DFT results

a symmetry test for piezoelectricity run on InCrTeO6 (P-31c) finished: largest coupling of a longitudinal thickness vibration = 0.0 %, largest longitudinal piezoelectric strain coefficient = 0.0 pC/N, size of the longitudinal piezoelectric coefficient d along c = 0.0 pC/N, largest longitudinal piezoelectric stress coefficient = 0.00 C/m², largest transverse coefficient e31,f of a clamped film = 0.00 C/m², largest longitudinal piezoelectric voltage coefficient = 0.0 mV m/N
r2SCANh run on LuRbSe3Zn (Cmcm) (remark: without LO-TO splitting) finished: highest zone-center phonon frequency = 240 cm-1
HSE06 run on ordered CdGe0.5Si0.5As2 (I-4) finished: calculated least direct gap = 1.01 eV
r2SCAN+rVV10 run on ScInSe3 (Cmc21) finished: formation energy = -1.30 eV/atom
r²SCAN run on CaIn2Pd (Cmcm) finished: resistivity at 300 K of a square wire 8 nm wide in r2SCAN, with any correction for spin-orbit coupling = 25.5 μΩ cm, Drude lifetime of the electrons at 300 K = 13.1 fs, phonon-limited resistivity at 77 K by Ziman's formula in r2SCAN, with any correction for spin-orbit coupling = 3.14 μΩ cm, plasma energy in r2SCAN = 4.87 eV, rise of the phonon-limited resistivity with temperature at 300 K in r2SCAN, with any correction for spin-orbit coupling = 0.347 % per K, ratio of the highest to the lowest resistivity by direction in r2SCAN, with any correction for spin-orbit coupling = 1.80
HSE06 run on Se5Th2 (Pbcn) finished: calculated band gap = 1.30 eV
r2SCAN+rVV10 run on BSeTa (R-3m), (0001) facet finished: surface energy = 0.21 J/m2
r²SCAN run on CdCu2S4Si (I-42m) finished: static dielectric constant = 9.5
time-dependent LDA run on Ag2FeGeSe4 (Pmn21) finished: main peak of electron energy loss by TDDFT = 17.1 eV
r2SCAN0 run on O9Sc4Sr3 (R3) finished: formation energy = -3.57 eV/atom
r²SCAN run on Cu7Ga3Li2 (I4/mmm) finished: phonon-limited resistivity at 300 K along the best direction in r2SCAN = 6.43 μΩ cm
r²SCAN run on potassium trithiostannate (P-1) finished: calculated band gap = 2.77 eV